Computed values

Ba8ZrTi7O24 (I4mm), neutral O vacancy, site 8d at 0.25 0 0.12, O-rich / DFT (r2SCAN) / defect formation energy: 5.13 eV
TiCuSi (Pnma, orthorhombic), neutral vacancy on the Ti sublattice (V_Ti), Ti-rich regime / DFT (r2SCAN) / defect formation energy: 2.98 eV
La4MgIr (F-43m, cubic), neutral vacancy on the La sublattice (V_La), Wyckoff position 24f (0.31, 0, 0), in the La-rich limit / DFT (r2SCAN) / defect formation energy: 1.46 eV
MgAlON (Pca2_1, orthorhombic), neutral vacancy on the Mg sublattice (V_Mg), Mg-rich regime / DFT (r2SCAN) / defect formation energy: 6.67 eV
Ca2CoRu3B4 (P-4m2), neutral Co vacancy, Co-rich / DFT (r2SCAN) / defect formation energy: 2.66 eV
Nb3B3C (Cmcm, orthorhombic), neutral vacancy on the B sublattice (V_B), 4c position, (x, y, z) = (0, 0.48, 0.25), boron-rich environment / DFT (r2SCAN) / defect formation energy: 1.08 eV
Mn2VGa (Fm-3m), neutral Mn vacancy, Mn-rich / DFT (r2SCAN) / defect formation energy: 1.43 eV
SrAu2Sn2 (P4/nmm), neutral Au vacancy, site 2a at 0.75 0.25 0, Au-rich / DFT (r2SCAN) / defect formation energy: 0.82 eV
Y4Fe3B6 (C2/m, monoclinic), neutral vacancy on the Fe sublattice (V_Fe), lattice site 2a (0 0 0), μ_Fe at the Fe-rich limit / DFT (r2SCAN) / defect formation energy: 1.42 eV
InAl2N3 (Cmc21), neutral N vacancy, site 4a at 0 0.2 0.58, N-rich / DFT (r2SCAN) / defect formation energy: 3.82 eV
Ir3Si (I4/mcm), neutral Si vacancy, Si-rich / DFT (r2SCAN) / defect formation energy: 4.05 eV
wolframite-type GaTaO4 (P2/c), neutral Ta vacancy, Ta-rich / DFT (r2SCAN) / defect formation energy: 15.38 eV
Nd2GeO5 (P2_1/c, monoclinic), neutral vacancy on the Ge sublattice (V_Ge), Ge-rich regime / DFT (r2SCAN) / defect formation energy: 8.41 eV
NiAs-type IrSn, neutral vacancy on the Ir sublattice (V_Ir), Ir-rich regime / DFT (r2SCAN) / defect formation energy: 0.64 eV
Sr3ScRhO6 (R-3c, rhombohedral), neutral vacancy on the Sr sublattice (V_Sr), Sr-rich regime / DFT (r2SCAN) / defect formation energy: 6.67 eV
Ca3Pt2Ga2 (Pbcm, orthorhombic), neutral vacancy on the Pt sublattice (V_Pt), Pt-rich regime / DFT (r2SCAN) / defect formation energy: 2.67 eV